Calculated properties

crystal, symmetry, system, functional, remark, result
"Ru(0001) + 1/4 ML O (hcp hollows, 2×2)", -, "band of the C-H stretch of CH3 bonded to C (the higher in wavenumber of 2 such; one mode per cell) at the reacting site after the step ZnEt2 → ZnEt* + Et*, 1.0 nm² cell", GGA-PBEsol, not checked against measurements; the product may have lower forms, "infrared intensity (per cell, field normal to the surface) 0.9 km/mol"
extra Sr atom in organosilicate glass (SiCOH) with one methyl group to three Si, -, "charge +2, Fermi level at mid-gap, mean over cells' lowest sites", r2SCAN+rVV10 on r2SCAN geometries, not checked against measurements; the glass is a bond-switching model, solution energy (against bulk Sr) -1.93 eV; solution energy (against a free Sr atom) -3.91 eV
bond-breaking step that turns adsorbed Hf(NH₃)I₄ into adsorbed Hf(NH₃)I₃ plus iodine adatom on Hf/N-terminated HfN(100), -, -, RPBE//rev-vdW-DF2, this method puts whole depositions too far uphill, reaction energy (each species adsorbed separately) 0.09 eV
m-hafnium dioxide, -, "Sr_{Hf}–Sn_{Hf}, charge -1, spin 1/2, about C1 symmetry, nucleus: O with 1 O at 2.12 Å and 3 Hf at 2.14 to 2.19 Å, with the most spin", HSE, this charge is never the stable one, net p spin on the atom (in its PAW sphere) 0.452 electrons
amorphous In-Zn oxide (In:Zn = 5:1), -, "O atom (bonded to 3 In; to 4 In without the defect; 2.67 Å from the defect) at interstitial H (charge -1; as H on metal; nearest metals In at 1.8 Å, In at 1.9 Å, In at 3.0 Å, In at 3.5 Å and Zn at 3.6 Å)", HSE06 on r2SCAN geometries, such values missed their lab check; a learned potential made the glass; usually not the lowest form at this charge, quadrupole coupling C_Q of ¹⁷O 5.11 MHz
gas-phase ligand-exchange reaction Hf(N(CH₃)₂)4 + SiH₂Cl₂ → Hf(N(CH₃)₂)3Cl + SiH₂ClN(CH₃)₂, -, -, ωB97X-D3(BJ), -, reaction entropy at 298 K and 1 bar -1.8 J/(mol K); zero-point contribution to the reaction enthalpy 6.5 kJ/mol
O vacancy close to the o-Hf₀.₅Zr₀.₅O₂(100)/a-Al₂O₃ heterointerface, -, "0.1 Å into the amorphous Al2O3 from interface 2, at a site bonded to 2 Al + 1 Hf + 1 Zr, Fermi level at the VBM of orthorhombic Hf0.5Zr0.5O2, against O2 molecules", HISS, one site in one model; a broken-symmetry spin state; not checked against measurements, formation energy (charge -2) 18.10 eV
cubic GaP (gallium(III) phosphide), F4̄3m, "As_Ga at the perfect screw dislocation, Burgers vector 1/2⟨110⟩, line along ⟨110⟩, core structure: glide set, reconstructed with a double period, one defect per 15.4 Å of line", dielectric-dependent r2SCAN hybrid on r2SCAN geometries, the same calculation in r2SCAN missed its lab check in Si, "binding energy to the dislocation (positive if they attract, Fermi level at mid-gap, charge 0 at the core and +1 in the bulk) 1.53 eV"